Simulation summary

rev-vdW-DF2 on r²SCAN+rVV10 geometries gives the reaction In-O + H2 → In-H + H-O of one molecule with one In-O bond in a-InGaZnO4 (lowest found in a search over such bonds) (remark: barely checked against measurements; a learned potential made the glass; probably about 0.2 eV too low, to judge by coupled cluster on molecules; the search is unsure in glasses with a metal; reducing the cations instead may be far more favourable; includes a lasting rearrangement of the glass) a transition-state energy (relative to the free gas and the empty glass) of 0.67 eV.
PBE0-D3(BJ) on r²SCAN+rVV10 geometries gives the reaction S-S + NH3 → S-NH2 + H-S of one molecule with one S-S bond in amorphous GeS2 (at one 2.05 Å bond picked for a low transition state and for a low product, with the attacked S bonded to 1 S and 1 Ge, and the leaving S to 1 S and 1 Ge at an angle of 104° to the bond) (remark: barely checked against measurements; a learned potential made the glass; other bonds change too; probably about 0.2 eV too low, to judge by coupled cluster on molecules) a transition-state energy (relative to the free gas and the empty glass) of 0.46 eV.
PBE0-D3(BJ) on r²SCAN+rVV10 geometries predicts that the reaction In-O + NH3 → In-NH2 + H-O of one molecule with one In-O bond in a-In2O3 (at one 2.1 Å bond picked for a low transition state, with the attacked In bonded to 5 O, and the leaving O to 4 In at angles of 109°, 122° and 123° to the bond) (remark: barely checked against measurements; a learned potential made the glass; other bonds change too; probably about 0.2 eV too low, to judge by coupled cluster on molecules; the search is unsure in glasses with a metal; leaves out any barrier to the bond's final parting; includes a lasting rearrangement of the glass) has a transition-state energy (relative to the free gas and the empty glass) of 0.61 eV.
PBE0-D3(BJ) on r²SCAN+rVV10 geometries predicts that the reaction As-Se + H2 → As-H + H-Se of one molecule with one As-Se bond in a-As2Se3 (lowest found in a search over such bonds) (remark: barely checked against measurements; a learned potential made the glass; probably about 0.2 eV too low, to judge by coupled cluster on molecules) has a transition-state energy (relative to the free gas and the empty glass) of 1.16 eV.